Calculated properties

[r2SCAN+D3(BJ)] HfZrVS6 (Cm), freestanding sheet, 2 monolayers: net magnetic moment μ = 0.11 μB per atom
[DFT-r2SCAN] IrCo5(010) surface (Cm), 7.6 Å thin film: net magnetic moment μ = 1.71 μB per atom
[DFT-r2SCAN] UFe2Si2(100) surface (I4/mmm), 3.9 Å thin film (remark: doubtful): net magnetic moment μ = 0.15 μB per atom
[DFT-HSE06] EuIn4, slab cut parallel to the (110) plane, thickness ~9 Å, Sn replacing the outermost In atoms: net magnetic moment μ = 1.42 μB per atom
[DFT-PBEsol] L21 TiMn2Al: net magnetic moment μ = 0.73 μB per atom
[mBEEF] ScCrAs2 (R-3m), (11-20) surface, 3.8 Å film: net magnetic moment μ = 0.75 μB per atom
[DFT-PBEsol] Mn4FePtNi4(110) surface (P4mm), 6.1 Å thin film: net magnetic moment μ = 2.02 μB per atom
[DFT-PBEsol] Pu2Ni2In (P4/mbm), (100) surface, 7.1 Å film (remark: not the ground state): net magnetic moment μ = 2.13 μB per atom
[DFT-r2SCAN] CoTiRhSe4 (Cm): net magnetic moment μ = 0.29 μB per atom
[DFT-HSE06] RbMoPO5Cl(100) surface (P4/nmm), 9.7 Å thin film: net magnetic moment μ = 0.11 μB per atom
[DFT-HSE06] RhCo2NiAg2 (P1): net magnetic moment μ = 0.98 μB per atom
[HISS] Co2Pt2NiAl, (010) film, about 7 Å thick (on the ordered crystal's own axes): net magnetic moment μ = 0.85 μB per atom
[DFT-PBEsol] Cu2GaFeS4 (C2) (remark: doubtful: it relaxed to a cell whose proportions differ from the given one's by over 8%): net magnetic moment μ = 0.52 μB per atom
[DFT-HSE06] Cs2IrFCl5(100) surface (I4mm), 10.7 Å thin film: net magnetic moment μ = 0.11 μB per atom
[DFT (LDA)] NiBi2O6(001) surface (P42/mnm), 9.8 Å thin film: net magnetic moment μ = 0.05 μB per atom
[HSE12s] SrFeO2Cl(100) surface (C2/m), 9.5 Å thin film (remark: not the ground state): net magnetic moment μ = 0.80 μB per atom
[DFT-r2SCAN] TiAu, slab cut parallel to the (100) plane, thickness ≈ 14 Å: net magnetic moment μ = 0.62 μB per atom
[DFT-PBEsol] Mn3FeB4 (Pm): net magnetic moment μ = 0.85 μB per atom
[PBEsol+SOC] dicobalt diphosphate (C2/m): net magnetic moment μ = 0.54 μB per atom
[DFT-PBEsol] MnFe3Ni2 (C2/m) (remark: doubtful): net magnetic moment μ = 0.88 μB per atom
[v2-sregTM] HfMnIr2(110) surface (Fm-3m), 6.7 Å thin film: net magnetic moment μ = 1.06 μB per atom
[DFT-HSE06] NpI3 (P63/m), (0001) surface, 9.1 Å film (remark: not the ground state): net magnetic moment μ = 1.00 μB per atom
[DFT-r2SCAN] Cs4CrSe4 (I-42m): net magnetic moment μ = 0.22 μB per atom
[vdW-DF2] TmZnSn2 (P4/nmm): net magnetic moment μ = 0.31 μB per atom
[DFT-r2SCAN] strontium copper tungstate(100) surface (I4/m), 10.7 Å thin film: net magnetic moment μ = 0.10 μB per atom
[EV93] NiTi2O5(001) surface (Cmcm), 14.8 Å thin film: net magnetic moment μ = 0.25 μB per atom
[DFT-PBEsol] Co3CuO (Pm-3m): net magnetic moment μ = 0.78 μB per atom
[HLE16] neptunia(311) surface (Fm-3m), 8.0 Å thin film: net magnetic moment μ = 1.00 μB per atom
[DFT-HSE06] MoWIn2O8 (P-1): net magnetic moment μ = 0.17 μB per atom
[HISS] CsFe2Se3 (Cmcm), (110) surface, 14.8 Å film: net magnetic moment μ = 0.83 μB per atom
[SOGGA] PuB2C (R-3m): net magnetic moment μ = 1.13 μB per atom
[DFT-HSE06] CrSb3S8 (R-3m), freestanding sheet, number of layers: 1: net magnetic moment μ = 0.17 μB per atom